Simulation summary

When a top In atom (originally bonded to 6 F) carrying 3 Br (the surface has 3 F fewer) on InF3 (01-12) (1.17 nm² surface cell) is calculated with r²SCAN+rVV10 (remark: a state may be metastable), the Bader charge of the In atom is 1.87 e, the total ligand charge by Bader partitioning is -1.45 e, the outward shift of the In atom is 0.80 Å, the shortest In–surface bond length is 2.11 Å and the residual coordination number of the In atom to the surface is 3.